| crystal | space group | system | method | remark | result |
|---|---|---|---|---|---|
| ordered In0.25Al0.75P | P-43m, cubic | point defect W_Al, ordered alloy | r2SCAN | this charge state isn't settled | distance from the W atom to its nearest neighbour, P (charge 0) 2.41 Å; displacement of the W atom from the lattice site (charge 0) 0.01 Å; distance from the W atom to its nearest neighbour, P (charge -1) 2.36 Å; displacement of the W atom from the lattice site (charge -1) 0.01 Å |
| Al-vacancy defect near the interface between Al2O3 and Al0.25Ga0.75N(0001) | - | in Al0.25Ga0.75N, 6.0 Å from interface 1 (Al0.25Ga0.75N (0001), Ga face, against Al2O3), 4 N neighbours | HSE06 | one site in one model; a metastable level; the defect moves or rebonds away from this site; this method missed its lab check | transition level above valence band of Al0.25Ga0.75N (+3/+2) 1.13 eV; transition level below conduction band of Al0.25Ga0.75N (+3/+2) 2.59 eV; transition level above valence band of amorphous Al2O3 (+3/+2) 1.33 eV; transition level below conduction band of amorphous Al2O3 (+3/+2) 4.11 eV |